Calculated properties

At the r²SCAN+rVV10 level, tetragonal Ba2PtBiN [P4/mmm, #123] shows a per-atom electron population of the occupied Bi(6p) states of 4.4, a band center ε_6p − EF of occupied Bi states of -1.54 eV, a per-atom electron population of the occupied N(2p) states of 4.3 and a band center ε_2p − EF of occupied N states of -4.49 eV.

At the r2SCAN meta-GGA level, orthorhombic Ba4PtSi3 [Pmm2, #25] shows a N_5d(EF) of Ba in states/(eV·Ba atom) of 0.57, a N_5d(EF) of Pt in states/(eV·Pt atom) of 0.29 and a N_3p(EF) of Si in states/(eV·Si atom) of 0.27.

According to r²SCAN+U, monoclinic Sr3ZnCoO6 [C2/c, #15] has an avg. Bader charge (Sr) of 1.59 e, an avg. Bader charge (Zn) of 1.27 e, an avg. Bader charge (Co) of 1.61 e and an avg. Bader charge (O) of -1.27 e.

According to r²SCAN+rVV10, orthorhombic Ba2MgSnSe5 [Cmc21, #36] has a hole effective mass along the a axis of 1.4 m₀, a hole effective mass along the c axis of 1.6 m₀ and a hole mass along the b-axis of 8.5 m₀.